First-principles data

| crystal | case | functional | remark | spin-up minus spin-down electron count in the atom's Voronoi cell [electrons] |
|---|---|---|---|---|
| silicon (Si) | Re_i defect, charge -1, spin 1, about Td symmetry, nucleus: Si with 4 Si at 2.35 to 2.36 Å, 8.17 Å from the atom with the most spin, mean of 12 alike | PBEsol on HSE06 geometries | sensitive to the k-mesh | 0.008 |